First-principles data

compound & case & theory & remark & result \\
\hline
grain-boundary Co in bcc W, S3 (111)[1-10] symmetric tilt boundary & A = 0.70 nm² per solute & r²SCAN & only its sign was checked against measurements & Rice-Wang change in the work of separation per solute atom (negative if embrittling) (solute at its most stable site on either fracture surface) 0.23 eV; change in the work of separation per area (solute at its most stable site on either fracture surface) 0.05 J/m² \\
m-HfO₂ & vacancy-tin pair (V_O–Sn_Hf), O sublattice position coordinated by 3 Hf atoms, mean separation 2.08 Å, total spin magnetization 1 μB (charge state -1), 0 μB (charge state -2) & HSE & - & transition level above valence band (-1/-2) 5.09 eV; transition level below conduction band (-1/-2) 0.63 eV \\